According to BEEF-vdW, Ta substituting for Hf in HfZr3Bi4 [Pmmn] (1 in 4) (remark: doubtful: it includes the strain energy of another functional's geometry) has a substitution energy of 1.02 eV.